Simulation summary

Task: estimate the r2SCAN with HSE06 band edges result for H(i) in Ag2 O7 W2 [P-1] (atomic chemical potentials pinned by the products of host decomposition).
Answer: defect formation energy at mid-gap 0.78 eV

Task: estimate the r2SCAN+rVV10 with HSE06 band edges result for V(As) in As1 Bi2 Ca6 P1 [P21/c] (in the growth environment that most promotes this defect).
Answer: formation energy at the VBM for charge state +3 0.22 eV, formation energy at the VBM for charge state +2 0.11 eV, formation energy at the VBM for charge state +1 0.79 eV and formation energy at the VBM for charge state 0 2.15 eV

Task: estimate the DFT (r2SCAN) result for a (111)-oriented surface of B2 CoAl [Pm-3m] (terminated by half a plane of Co over Al).
Answer: perpendicular relaxation of the outermost cobalt atoms away from the slab's central plane -0.25 angstrom

Task: estimate the DFT (r2SCAN) result for neutral V(Ag) in Ag2 Cu1 P1 S4 [I-4] (2c site (0, 0.5, 0.25), under Ag-rich conditions).
Answer: formation enthalpy 0.44 eV

Q: What does hybrid DFT (HSE06) give for a (10-1)-oriented surface of α-LaS2 (terminated by La over S, from the bulk band edges)?
A: The E_vac − E_CBM is 3.63 eV.

Q: What does r2SCAN with HSE06 band edges give for V(Si) in Li2 O4 Rb2 Si1 [P-1] (remark: further charges may be stable)?
A: The ε(+2/+1) − Ev is 0.72 eV, the Ec − ε(+2/+1) is 5.01 eV, the ε(+1/0) − Ev is 1.70 eV, the Ec − ε(+1/0) is 4.03 eV, the ε(0/−1) − Ev is 2.48 eV and the Ec − ε(0/−1) is 3.25 eV.

Task: estimate the DFT (r2SCAN) result for a (112)-oriented surface of Au3 Ge4 La2 Pd1 [P4mm] (terminated by PdGe over La2Au2Ge2 and, on the other side, terminated by Au over Ge).
Answer: surface energy averaged over both terminations 0.96 J/m2 and mean tensile surface stress averaged over in-plane directions 1.5 N/m

Q: What does hybrid DFT (HSE06) give for the Cl(O)–Ti(Ga) complex in β-Ga2O3?
A: The binding energy Eb for Cl(O)^+1 + Ti(Ga)^+1 → (Cl(O)–Ti(Ga))^+2 (positive means attraction) is -0.67 eV and the binding energy Eb for Cl(O)^+1 + Ti(Ga)^0 → (Cl(O)–Ti(Ga))^+1 (positive means attraction) is -0.04 eV.